DFT-r2SCAN predicts that orthorhombic Al2MgLa2 in Cmmm has a mean atoms-in-molecules (AIM) charge on La of 1.06 e, a mean atoms-in-molecules (AIM) charge on Mg of -0.04 e and a mean atoms-in-molecules (AIM) charge on Al of -1.04 e.